First-principles data

Compound  Method  VRH Poisson's ratio
NaCl-type STh  PBEsol  0.363